DFT results

| compound | symmetry | case | theory | remark | ΔE_f [eV] |
|---|---|---|---|---|---|
| Sc2AlN3 | P-3m1 | neutral Al-on-Sc antisite, 24-atom cell, from the pure elements | SevenNet-l3i5 (machine-learned potential) | - | 2.01 |
| WMo3N4 (tungsten molybdenum nitride) | P-6m2 | neutral tungsten-site vacancy (V_W), 32-atom host supercell, chemical potentials taken from the elemental phases | DFT (PBEsol) | - | 0.95 |
| Ba2SrTi3O9 (barium strontium titanium oxide) | Pmm2 | neutral oxygen-site vacancy (V_O) (site 1 of 6), 30-atom host supercell, chemical potentials taken from the elemental phases | MACE-MPA-0 (machine-learned potential) | - | 5.06 |
| GeSiO4 | P21/c | neutral O vacancy (next to 1 Ge and 2 Si), 36-atom cell, from the pure elements | SCAN | doubtful: it includes the strain energy of another functional's geometry | 5.63 |
| Pt3 S1 Se4 Te1 | Cm | neutral platinum-site vacancy (V_Pt) (next to 1 S, 3 Se and 2 Te), 27-atom host supercell, chemical potentials taken from the elemental phases | rev-vdW-DF2 | doubtful: the cell, or its vacuum, may be too small for this result | 1.74 |
| ZnZrO3 | R3c | neutral Zr vacancy, 40-atom cell, from the pure elements | DFT (PBEsol) | - | 15.79 |
| FeB-type TiSi | Pnma | neutral oxygen interstitial (O_i), 32-atom supercell, Si-rich conditions | DFT (r2SCAN) | - | -1.21 |
| intermetallic ThAu | Cmcm | neutral thorium-site vacancy (V_Th), biaxially strained by +1.5% in the (001) plane, supercell of 24 atoms, gold-rich | PET-MAD-S 1.6 (machine-learned potential) | - | 1.14 |